[HSE06-D3(BJ)//r2SCAN+rVV10] clean mixed-dimer GaP(001)-(2×4) surface, neutral C atom on P's site, surface cell area 2.36 nm² (remark: r2SCAN+rVV10 missed its lab check; its electronic state is in doubt): segregation energy from the seventh atomic layer to the third atomic layer (negative if favourable) = -0.02 eV, segregation energy from the seventh atomic layer to the fifth atomic layer (negative if favourable) = -0.10 eV
[HSE06-D3(BJ)//r2SCAN+rVV10] clean mixed-dimer InP(001)-(2×4) surface, neutral C atom on P's site, surface cell area 2.77 nm² (remark: r2SCAN+rVV10 missed its lab check; a carrier lies partly on the slab's underside; its electronic state is in doubt): segregation energy from the seventh atomic layer to the third atomic layer (negative if favourable) = -0.30 eV, segregation energy from the seventh atomic layer to the fifth atomic layer (negative if favourable) = -0.34 eV